Calculated properties

## ScCoPdAl intermetallic [F-43m], (110)-oriented surface, 8.7 Å film
r2SCAN results
mean density of states in a window of roughly ±0.2 eV centred on EF: 0.466 states/eV per atom
spin polarisation of the electronic states near the Fermi level: 10.14 %
maximum site-projected spin moment: 1.370 μB

## TiBr2I [Cmcm]
PBEsol+DMFT results
largest screened d-shell local moment in the paramagnetic phase: 0.644 μB
maximum short-time (τ = 0) d-shell moment: 1.487 μB

## (100)-oriented TaSiP surface [P4/nmm], 6.8 Å film
PBEsol results
E_surf: 2.26 J/m²

## Sr2CaI6 (strontium calcium iodide), sheet
HSE06 results
lattice parameter along the a axis: 4.720 Å
lattice constant b: 24.60 Å
out-of-plane distance between the outermost atoms: 3.601 Å

## Ba2SrS3 (barium strontium sulfide) [P-3m1], point defect La_{Ba}, 1 in 18
HSE06 results
remark: doubtful: it includes the strain energy of another functional's geometry
substitutional energy: 0.24 eV

## Ag4Al3 intermetallic [I4/mmm], (101)-oriented surface, 8.5 Å film
TM results
mean density of states in a window of roughly ±0.2 eV centred on EF: 0.349 states/eV per atom

## CaNi4Sb2 (calcium nickel antimonide) [P42/mnm], (100)-oriented surface, 11.3 Å film
PBEsol results
mean density of states in a window of roughly ±0.2 eV centred on EF: 0.893 states/eV per atom

## MgRuAs [P-62m], (10-10) surface, 17.3 Å film
r²SCAN+SOC results
mean density of states in a window of roughly ±0.2 eV centred on EF: 0.523 states/eV per atom